{"compound": "CsCl-type strontium monoxide", "method": "PBE0", "ε∞": 3.88, "lowest optical phonon frequency at Γ [cm^-1]": 121, "highest zone-centre vibrational frequency including the LO shift [cm^-1]": 467, "experiment": "SrO (NaCl type, Fm-3m): electronic permittivity = 3.31"}
{"compound": "Sr2BiVO6", "space_group": "Cmc21, orthorhombic", "method": "r²SCAN+U", "ε∞": 3.64, "lowest optical phonon frequency [cm^-1]": 66, "highest zone-centre vibrational frequency including the LO shift [cm^-1]": 874, "highest principal index of refraction": 2.01, "maximum principal-axis Born charge Z* for V [e]": 3.74}
{"compound": "Cs2Ba(TeO3)2", "space_group": "R-3m, rhombohedral", "method": "DFT (r2SCAN)", "ε∞": 3.02, "lowest optical phonon frequency at Γ [cm^-1]": 32, "highest zone-centre vibrational frequency including the LO shift [cm^-1]": 764}
{"compound": "Tl2SeCl6", "space_group": "Fm-3m, cubic", "method": "HSEsol", "ε∞": 4.36, "lowest optical phonon frequency at Γ [cm^-1]": 24, "highest zone-centre vibrational frequency including the LO shift [cm^-1]": 324}
{"compound": "Sr3Fe2O5", "space_group": "Immm, orthorhombic", "method": "HSE06, on the structure from r²SCAN", "ε∞": 4.43}
{"compound": "Gd3GaO6", "space_group": "Cmc21", "method": "HSE06, on the structure from r²SCAN", "ε∞": 3.81}
{"compound": "BaMgO2", "space_group": "P3121, trigonal", "method": "r²SCAN0", "ε∞": 3.13, "lowest optical phonon frequency at Γ [cm^-1]": 88, "highest zone-centre vibrational frequency including the LO shift [cm^-1]": 691}
{"compound": "In2GeTe6", "space_group": "C2/c, monoclinic", "method": "DFT (r2SCAN)", "ε∞": 11.03}
{"compound": "Sr2FeAl3O8", "space_group": "P21, monoclinic", "method": "HSE06, on the structure from r²SCAN+U", "ε∞": 2.89}
{"compound": "CaGeO3", "space_group": "P-1", "method": "DFT (r2SCAN)", "ε∞": 3.10, "lowest optical phonon frequency [cm^-1]": 63, "highest zone-centre vibrational frequency including the LO shift [cm^-1]": 859, "dielectric factor 1/ε∞ − 1/ε0 in the Fröhlich coupling": 0.225}
{"compound": "chalcopyrite silver gallium ditelluride", "method": "r²SCANh", "ε∞": 8.85, "lowest optical phonon frequency at Γ [cm^-1]": 32, "highest zone-centre vibrational frequency including the LO shift [cm^-1]": 219, "experiment": "electronic permittivity = 11 (along c, 300 K)"}
{"compound": "stannum indium sulfide", "space_group": "R3m, rhombohedral", "method": "HSEsol", "ε∞": 6.31, "lowest optical phonon frequency at Γ [cm^-1]": 45, "highest zone-centre vibrational frequency including the LO shift [cm^-1]": 366}
{"compound": "Ba5Nb3O13", "space_group": "P63/m, hexagonal", "method": "DFT-PBEsol", "ε∞": 3.63, "lowest optical phonon frequency at Γ [cm^-1]": 21, "highest zone-centre vibrational frequency including the LO shift [cm^-1]": 827, "width of the negative-permittivity region between 770 and 1250 cm⁻¹ [cm^-1]": 23.6}
{"compound": "brownmillerite-type Sr2Fe2O5", "space_group": "Ima2, orthorhombic", "method": "HSE06, on the structure from r²SCAN+U+rVV10", "ε∞": 4.37}
{"compound": "Sr3Ta2O8", "space_group": "R-3m, rhombohedral", "method": "r²SCANh", "ε∞": 3.24, "lowest optical phonon frequency at Γ [cm^-1]": -100, "highest zone-centre vibrational frequency including the LO shift [cm^-1]": 929}
{"compound": "Rb6Si10O23", "space_group": "Amm2, orthorhombic", "method": "r²SCANh", "ε∞": 2.33, "lowest optical phonon frequency at Γ [cm^-1]": 36, "highest zone-centre vibrational frequency including the LO shift [cm^-1]": 1170}
{"compound": "chalcopyrite Ga2SbAs", "method": "HSE06+D3", "ε∞": 12.03, "lowest optical phonon frequency at Γ [cm^-1]": 65, "highest zone-centre vibrational frequency including the LO shift [cm^-1]": 285}
{"compound": "delafossite CuInO2", "space_group": "R-3m", "method": "hybrid DFT (HSE06)", "ε∞": 4.34, "lowest optical phonon frequency at Γ [cm^-1]": 126, "highest zone-centre vibrational frequency including the LO shift [cm^-1]": 721}
{"compound": "CaZrN2", "space_group": "R-3m, rhombohedral", "method": "r²SCANh", "ε∞": 7.78, "lowest optical phonon frequency at Γ [cm^-1]": 134, "highest zone-centre vibrational frequency including the LO shift [cm^-1]": 634}
{"compound": "NaErMo2O8", "space_group": "I-4, tetragonal", "method": "r²SCANh", "ε∞": 3.83, "lowest optical phonon frequency at Γ [cm^-1]": 114, "highest zone-centre vibrational frequency including the LO shift [cm^-1]": 939}
{"compound": "CaCu3Sn4O12", "space_group": "Im-3", "method": "HSE06, on the structure from r²SCAN+U", "ε∞": 4.24}
{"compound": "La3SmCr4O12", "space_group": "Pm, monoclinic", "method": "HSE06, on the structure from r²SCAN+U", "ε∞": 4.86}
{"compound": "pseudobrookite-type dialuminium titanium pentaoxide", "method": "DFT (r2SCAN)", "ε∞": 3.85, "lowest optical phonon frequency at Γ [cm^-1]": 167, "highest zone-centre vibrational frequency including the LO shift [cm^-1]": 957, "mean polar phonon frequency [cm^-1]": 310}
{"compound": "TlTiTaO5", "space_group": "Pnma", "method": "r²SCANh", "ε∞": 4.66, "lowest optical phonon frequency at Γ [cm^-1]": -16, "highest zone-centre vibrational frequency including the LO shift [cm^-1]": 960}
{"compound": "Mg2CdSe3", "space_group": "Cc", "method": "r²SCANh", "ε∞": 4.68, "lowest optical phonon frequency at Γ [cm^-1]": 44, "highest zone-centre vibrational frequency including the LO shift [cm^-1]": 326}
{"compound": "lithium bichromate", "space_group": "C2/c, monoclinic", "method": "DFT (r2SCAN)", "ε∞": 3.28, "lowest optical phonon frequency [cm^-1]": 58, "highest zone-centre vibrational frequency including the LO shift [cm^-1]": 1062}
{"compound": "Ba3Lu2O6", "space_group": "I4/mmm", "method": "r²SCANh", "ε∞": 3.74, "lowest optical phonon frequency at Γ [cm^-1]": 54, "highest zone-centre vibrational frequency including the LO shift [cm^-1]": 656}
{"compound": "Zn2GeS4", "space_group": "I-42m, tetragonal", "method": "DFT (r2SCAN)", "ε∞": 5.45, "lowest optical phonon frequency at Γ [cm^-1]": 103, "highest zone-centre vibrational frequency including the LO shift [cm^-1]": 412, "maximum principal static relative permittivity": 8.79}
{"compound": "K2Ga4O7", "space_group": "P-31m, trigonal", "method": "PBE0", "ε∞": 3.31, "lowest optical phonon frequency at Γ [cm^-1]": 96, "highest zone-centre vibrational frequency including the LO shift [cm^-1]": 840}
{"compound": "calcite-type scandium orthoborate", "space_group": "R-3c, rhombohedral", "method": "r²SCANh", "ε∞": 3.44, "lowest optical phonon frequency at Γ [cm^-1]": 192, "highest zone-centre vibrational frequency including the LO shift [cm^-1]": 1405}
{"compound": "hafnium(IV) silicate", "space_group": "I41/amd, tetragonal", "method": "r²SCANh", "ε∞": 3.58, "lowest optical phonon frequency at Γ [cm^-1]": 147, "highest zone-centre vibrational frequency including the LO shift [cm^-1]": 1124, "experiment": "HfSiO4 (phase not stated): electronic permittivity = 3.8"}
{"compound": "Ca3Ga2Ge3O12", "space_group": "Ia-3d", "method": "r²SCANh", "ε∞": 3.36, "lowest optical phonon frequency at Γ [cm^-1]": 118, "highest zone-centre vibrational frequency including the LO shift [cm^-1]": 846}